DFT-PBEsol gives the V_Zn[0] defect in trigonal MgZnSSe (P3m1) (36 atoms per supercell) a mean outward shift of the defect site's first shell of neighbours of 0.017 Å and a largest shift of a host atom of 0.360 Å.

DFT-PBEsol predicts that the Hf_Zr[0] defect in tetragonal ZrHfO4 (P-4m2) (+1% biaxial strain in the (001) plane, 24-atom supercell) has a mean outward shift of the defect site's first shell of neighbours of -0.020 Å and a largest shift of a host atom of 0.020 Å.